Computed values

With r²SCAN, we obtain for the sodium barium neptunium oxide NaBa3NpO6 (space group R-3c, no. 167) an effective mass of holes in the a–b plane of 24 m0 and a m*_h,∥c of 8.8 m0.

With r²SCAN, we obtain for Cu3Pb2B4O11 (space group P2/c, no. 13) an effective mass of electrons of 40.00 m0.

With r²SCAN, we obtain for Ti6Pt5Ga intermetallic (space group C2/m, no. 12) a ΔE_f of -0.91 eV/atom.

With r²SCAN, we obtain for Sc2FeRh intermetallic (space group P4/mmm, no. 123) an absorptive part of the interband relative permittivity at 3 eV of 10 and an absorptive part of the interband relative permittivity at 5 eV of 12.

Calculations on MnPtO4 (space group I41md) with r²SCAN+U shifted to the HSE06 gap yield a RI (long-wavelength limit) of 2.87, an electronic dielectric constant of 8.26, an index of refraction at 589 nm of 3.14, a static electronic birefringence of 0.155, a birefringence at 589 nm of 0.202 and a lowest photon energy with direct absorption coefficient α_dir ≥ 1 μm⁻¹ of 1.68 eV.

With HSE06, we obtain for Li2PaSnCl8 (space group P-1) a calculated E_gap of 3.30 eV.

With r²SCAN+rVV10, we obtain for ZnBiO2Cl (space group P21/m, no. 11) a density-of-states mass m_d* for holes of 3.8 m0, an effective density of states in the valence band at 300 K of 1.8e+20 cm⁻³ and a VB1–VB2 splitting of 0.00 eV.

With r²SCAN+rVV10 shifted to the HSE06 gap, we obtain for C14H17N3S (space group P-1, no. 2) a RI (long-wavelength limit) of 2.02, an electronic dielectric constant of 4.07, an index of refraction at 589 nm of 2.50, a static electronic birefringence of 0.897, a birefringence at 589 nm of 1.875 and a lowest photon energy with direct absorption coefficient α_dir ≥ 1 μm⁻¹ of 2.43 eV.

With r²SCAN+rVV10, we obtain for the thallium yttrium neptunium selenide Tl4YNp3Se8 (space group R-3m, no. 166) an effective mass of holes in the a–b plane of 0.68 m0 and a m*_h,∥c of 8.1 m0.

Calculations on RbCaCrCl6 (space group P-31c) with HSE06 yield a calculated E_gap of 4.33 eV.

With r²SCAN, we obtain for the nickel copper antimonide Ni9CuSb2 (space group P4/mmm, no. 123) a density of states at the Fermi level of 0.39 per eV per atom.

Calculations on Ba2P6O17 (space group P21) with r²SCAN yield an effective mass of electrons of 0.53 m0.

With r²SCAN, we obtain for ScTiPd4Al2 intermetallic (space group P4/mmm, no. 123) a Sc-site V_zz of -0.16 ×10²¹ V/m², an EFG asymmetry parameter η at the Sc site of 0.00, a modulus of the scandium nuclear quadrupole coupling e²Qq/h of 0.838 MHz, a frequency of the uppermost Sc NQR line of 0.180 MHz, a Ti-site V_zz of 0.42 ×10²¹ V/m² and an EFG asymmetry parameter η at the Ti site of 0.00.

With r²SCAN, we obtain for Ti2NbSi2 (space group P4/mbm) a real part of the dielectric function at 633 nm of 3.8 and an imaginary part of the dielectric function at 633 nm of 19.

Calculations on the tantalum vanadium sulfide Ta2VS6 (space group Cm, no. 8) with r²SCAN+rVV10 yield a ∂E_g/∂p of -14.4 meV/GPa, a calculated bandgap volume deformation potential α_V of 0.52 eV, a d(log moment)/d(log volume) of 0.41 and a bulk modulus of 36.0 GPa.

With r²SCAN, we obtain for Zn2PCl (space group I-42d, no. 122) a Cl-site V_zz of 0.108 ×10²¹ V/m², an EFG asymmetry parameter η at the Cl site of 0.00, a modulus of the chlorine nuclear quadrupole coupling e²Qq/h of 0.213 MHz and a frequency of the uppermost Cl NQR line of 0.106 MHz.

Calculations on Cs2Hg5 intermetallic (space group C2/m, no. 12) with r²SCAN yield a mean interband ε″ (800–2500 nm) of 17.

Calculations on AgRbBrF (space group P-6m2, no. 187) with r²SCAN+rVV10 yield a ΔE_f of -1.64 eV/atom.

With r²SCAN+U, we obtain for WMnO3F2 (space group Cmcm, no. 63) a magnitude of the spin contribution to the manganese magnetic moment in the presence of SOC of 4.17 μB.

Calculations on the potassium tungsten bromide K2WBr6 (space group I4/m, no. 87) with r²SCAN+U+rVV10 yield a V/N of 30.6 Å³/atom.

Calculations on Cd(HF)(AsF6)2 (space group P21/c) with r²SCAN shifted to the HSE06 gap yield a lowest photon energy with direct absorption coefficient α_dir ≥ 1 μm⁻¹ of 7.51 eV, a calculated onset–gap separation (E_onset − E_gap) of 0.52 eV, a lowest photon energy with direct absorption coefficient α_dir ≥ 10 μm⁻¹ of 8.02 eV, a direct absorption coefficient at 589 nm of 0.00 per μm and an ideal PCE at 0.5 μm absorber thickness (direct transitions only) of 0.0 %.

With r²SCAN, we obtain for HfRhPdZn intermetallic (space group F-43m, no. 216) an absorptive part of the interband relative permittivity at 0.5 eV of 73, an absorptive part of the interband relative permittivity at 0.75 eV of 19, an absorptive part of the interband relative permittivity at 1 eV of 27, an absorptive part of the interband relative permittivity at 1.25 eV of 18, an absorptive part of the interband relative permittivity at 1.5 eV of 15 and an absorptive part of the interband relative permittivity at 2 eV of 9.0.

Calculations on C9H9ClO3 (space group P21) with r²SCAN+rVV10 yield a calculated E_gap of 3.39 eV.

With r²SCAN, we obtain for GdRuO3 (space group Pnma) a valence-band separation E_v1 − E_v2 within the VBM spin channel of 0.00 eV.